compound; system; functional; remark; core-level C 1s binding-energy shift (relative to C bonded to 3 H and C in gaseous SiMe3(NEt2)) [eV]; initial-state part of the C 1s shift (relative to C bonded to 3 H and C in gaseous SiMe3(NEt2)) [eV]; final-state (screening) part of the C 1s shift (relative to C bonded to 3 H and C in gaseous SiMe3(NEt2)) [eV]
amorphous SiO2 with 4.1 OH per nm²; "C atom (in a molecule with no bond to the surface; bonded to 3 H and C; one of 2 alike) of intact adsorbed SiMe3(NEt2), coverage 0.69 per nm²"; r²SCAN ΔSCF on r²SCAN+rVV10 geometries; "not checked against measurements; one small patch, and a learned potential made the glass; the surface is metastable, as it has a lower form; at best metastable, as a reacted form is lower"; 0.48; 0.97; -0.49